According to DFT (PBEsol), Cl on Si(111) (remark: counted from the hydrogen-terminated face) has an additional surface stress of -0.215 N/m.
At the DFT (PBEsol) level, the (111) silicon face of cubic SiC strained by −3% and functionalized with one-third of a monolayer each of fluorine, hydrogen and NH₂ groups (remark: counted from the hydrogen-terminated face) shows an additional surface stress of -0.401 N/m.
At the DFT (PBEsol) level, the (111) surface of diamond strained by +2% and fully terminated with equal numbers of chlorine, fluorine and hydrogen atoms (remark: counted from the hydrogen-terminated face) shows an additional surface stress of -2.97 N/m.
At the DFT (PBEsol) level, a 2:1 CN:As mixed monolayer on the silicon face of cubic (3C) SiC(111) strained by −1% (remark: counted from the hydrogen-terminated face) shows an additional surface stress of -1.57 N/m.